We ran r²SCAN on TmIrSn [P-62m] and found that its phonon energy below which half of the resistivity at 77 K lies is 7.4 meV.
We ran HSE06 with spin–orbit coupling on negative charge carriers (e⁻) in double perovskite CaSr2TeO6 and found that its highest power factor over relaxation time (with a coefficient of at least 100 microvolt per K, 600 K) is 7.6 ×10¹⁰ W/(m K² s) and its highest power factor over relaxation time (with a coefficient of at least 100 microvolt per K, 900 K) is 15 ×10¹⁰ W/(m K² s).
When p-type transport in tetragonal Cu2CaGe2 [I4/mmm] is calculated with r2SCAN with spin–orbit coupling (remark: The undoped crystal's own electrons and holes change the coefficient by 10 μV/K or more up to 10²¹ per cm³ at 300 K, up to 10²¹ at 600 K and up to 10²¹ at 900 K, and the second set's often at heavier doping and lower temperature too. Those values hang on the overlap, and on giving electrons and holes the same relaxation time. r2SCAN can close a real gap), the highest power factor over relaxation time (300 K) is 0.28 ×10¹⁰ W/(m K² s), the highest power factor over relaxation time (600 K) is 0.95 ×10¹⁰ W/(m K² s) and the highest power factor over relaxation time (900 K) is 1.9 ×10¹⁰ W/(m K² s).
We ran HSE06 with spin–orbit coupling on electrons in Cs2In3 [I4/mmm] and found that its highest power factor over relaxation time (300 K) is 8.0 ×10¹⁰ W/(m K² s), its highest power factor over relaxation time (600 K) is 15 ×10¹⁰ W/(m K² s) and its highest power factor over relaxation time (900 K) is 22 ×10¹⁰ W/(m K² s).
We ran HSE06 on holes in TmAgTe2 [P-421m] and found that its Seebeck coefficient at 300 K (doping 1e+18 per cm³) is 369 μV/K, its Seebeck coefficient at 300 K (doping 1e+19 per cm³) is 182 μV/K, its Seebeck coefficient at 300 K (doping 1e+20 per cm³) is 66 μV/K and its Seebeck coefficient at 300 K (doping 1e+21 per cm³) is 38 μV/K.
When monoclinic Ti3Ca2O8 [C2/m] (temperature: 300 K) is calculated with r²SCAN, the median free path (heat carriers) is 21 nm, the median speed (heat carriers) is 3.9 km/s and the median lifetime (heat carriers) is 5.3 ps.
When holes in Ta2O5 [C2/m] is calculated with r2SCAN with spin–orbit coupling, the Seebeck coefficient at 300 K (doping 1e+18 per cm³) is 666 μV/K, the Seebeck coefficient at 300 K (doping 1e+19 per cm³) is 467 μV/K, the Seebeck coefficient at 300 K (doping 1e+20 per cm³) is 271 μV/K and the Seebeck coefficient at 300 K (doping 1e+21 per cm³) is 101 μV/K.
When electrons in Hf2Se3S [P-3m1] is calculated with HSE06 with spin–orbit coupling, the highest power factor over relaxation time (300 K) is 13 ×10¹⁰ W/(m K² s), the highest power factor over relaxation time (600 K) is 47 ×10¹⁰ W/(m K² s) and the highest power factor over relaxation time (900 K) is 85 ×10¹⁰ W/(m K² s).
We ran r²SCAN on orthorhombic ScCuSrS3 [Cmcm] and found that its highest polar longitudinal frequency is 345 cm-1.
When Ag2AlAsSe4 [I-4] is calculated with r2SCAN and r2SCAN+rVV10, the largest electrons' part of the Pockels coefficient is 3.18 pm/V.
We ran r2SCAN with spin–orbit coupling on p-type transport in cubic BiNiDy [F-43m] (remark: The undoped crystal's own electrons and holes change the coefficient by 10 μV/K or more up to 10¹⁸ per cm³ at 300 K, up to 10¹⁹ at 600 K and up to 10²⁰ at 900 K, and the second set's often at heavier doping and lower temperature too. Those values, of which some even have their sign reversed, hang on the gap, and on giving electrons and holes the same relaxation time. In the DFT code and without spin-orbit coupling, HSE06 gives these bands a gap of 0.31 eV) and found that its highest power factor over relaxation time (300 K) is 6.0 ×10¹⁰ W/(m K² s), its highest power factor over relaxation time (600 K) is 17 ×10¹⁰ W/(m K² s) and its highest power factor over relaxation time (900 K) is 30 ×10¹⁰ W/(m K² s).
When orthorhombic NaP [P2_12_12_1] is calculated with r²SCAN, the highest phonon frequency is 404 cm-1, the highest longitudinal phonon frequency at gamma is 397 cm-1, the mean phonon frequency is 196 cm-1, the Debye temperature of the mean phonon frequency is 375 K, the widest phonon gap is 60 cm-1 and the zero point energy is 36.4 meV/atom.
We ran r²SCAN on tetragonal RuNiZr2Sb2 [I-42d] (remark: signs depend on the cell's orientation) and found that its Pockels coefficient (r63) is 0.65 pm/V and its Pockels coefficient (r41) is 0.46 pm/V.
We ran r²SCAN on TiAs [P63/mmc] and found that its compliances at 0 K (S11 + S12) is 5.15 1/TPa, its compliances at 0 K (S13) is -2.20 1/TPa and its compliances at 0 K (S33) is 6.61 1/TPa.
When CdI2-type HfTe2 (temperature: 600 K) is calculated with r2SCAN+rVV10, the lattice thermal conductivity (a) is 3.6 W/(m K), the lattice thermal conductivity (b) is 3.6 W/(m K) and the lattice thermal conductivity (c) is 0.64 W/(m K).
We ran r²SCAN on triclinic CsSbO5H4 [P-1] and found that its rms displacement along one axis at 0 K (Cs) is 0.048 Å, its rms displacement along one axis at 0 K (Sb) is 0.038 Å, its rms displacement along one axis at 0 K (O) is 0.068 Å and its rms displacement along one axis at 0 K (H) is 0.136 Å.